Simulation summary

Fe2Co4ZnSi [R-3m] by DFT-r2SCAN (remark: doubtful) → N(E) within ~0.2 eV of EF 0.305 states/eV per atom, spin polarization ratio near the Fermi energy 21.06 %
S2WZr [Pmm2], uniaxial strain ε = -2% along [010] by rev-vdW-DF2 → N(E) within ~0.2 eV of EF 0.509 states/eV per atom, average Fermi velocity 4.837 10⁵ m/s, uniaxial stress (+ tensile, − compressive) -4.969 GPa
Bi2GdPt2Y [R3m] by LAK → magnetic moment per atom 1.17 μB/atom
Ge3N8Si3 [R3], uniaxial strain ε = +1.5% along [0001] by DFT-PBE → avg. transverse strain εT -0.284 %
CrO2Sr [P4/mmm] by DFT-PBE → length of lattice vector a 3.976 angstrom, c 3.478 angstrom, density ρ 5.183 g/cm3, mean NN distance 2.151 angstrom
Mg4S2SeTe [P3m1] by PET-OMat-S (machine-learned potential) → incompressibility 45 GPa
N3Ti2Zr [Immm] by DFT-PBEsol → volume 10.2 A^3/atom
dicalcium ruthenate [Cmce] by rSCAN → magnetic moment per atom 0.29 μB/atom
rock-salt calcium telluride [Fm-3m] by DFT-r2SCAN → density ρ 4.270 g/cm3, mean NN distance 3.195 angstrom, length of lattice vector a 6.389 angstrom, mean distance between the tellurium site and the 6 closest atoms 3.195 angstrom; vs measured: density 4.33 g/cm³ (B1), a = 6.358 Å (cubic)
AgHINa [P4mm] by SevenNet-l3i5+D3(BJ) (machine-learned potential) → volume 23.5 A^3/atom
GeSi3 [P2/m], +0.8% biaxial strain in the (001) plane by DFT-PBEsol → volume 21.0 A^3/atom
AlB7N8 [Fmm2], at 2 GPa by GFN1-xTB (tight binding) (remark: doubtful) → effective mass of electrons 1.25 m0